When Au2CuSn (space group Fm-3m) (at 2 GPa) is calculated with r²SCAN, the lowest zone-center optical phonon frequency (negative if imaginary) is 79.60 cm^-1.
We ran PBEsol on Cd3MgZn2Se5Te (space group Cm) (+0.75% shear strain between [100] and [010]) and found that its electron band mass is 0.08 m₀.
We ran r²SCAN on cubic Fe13Ge3 (space group Pm-3m) (+1.5% [110] uniaxial strain, lateral dimensions fixed) and found that its net spin moment is 2.1 μ_B/atom.
We ran LAK on monoclinic NbTiZr2Si4 (space group Pm) and found that its DOS near E_F (about ±0.2 eV) is 0.410 states/eV per atom.
When rhombohedral BiInKCs (space group R3m) (P = 1.5 GPa) is calculated with PBEsol, the electron band mass is 0.40 m₀.
When monoclinic C10H16N2O3Se4 (space group C2/c) is calculated with HSE06+D3(BJ), the theoretical minimum vertical band gap is 3.470 eV.
When chalcopyrite CuBSe2 (space group I-42d) is calculated with SOGGA11, the strong-absorption onset (α = 10 μm⁻¹) is 2.382 eV, the reflectance (589 nm) is 36.05 %, the refractive index n (λ = 589 nm) is 4.003, the extinction coefficient k at 589 nm is 0.092, the refractive index n (λ = 193 nm) is 2.565 and the extinction coefficient k at 193 nm is 2.301.
When tetragonal Pd5NiSi3 (space group I-4m2) is calculated with PET-OMat-S (machine-learned potential) (remark: without LO-TO splitting), the ω_max(Γ) is 346 cm^-1.
We ran PBEsol on monoclinic Mn4CaBaAs4 (space group Pm) (remark: not the ground state) and found that its average As-site bond length (first coordination sphere) is 2.474 angstrom.
When orthorhombic Ba4TeSI2 (space group Cmmm) is calculated with HSE06, the DOS near E_F (about ±0.4 eV) is 0.358 states/eV per atom.
When Sc6UO12 (space group R-3) is calculated with MACE-MPA-0+D3(BJ) (machine-learned potential), the lowest zone-center optical phonon frequency (negative if imaginary) is 139.1 cm^-1.
We ran PBEsol on rhombohedral Hg4SiGe3 (space group R3m) (using the Sn4SiGe3 cell parameters) and found that its DOS near E_F (about ±0.2 eV) is 0.349 states/eV per atom.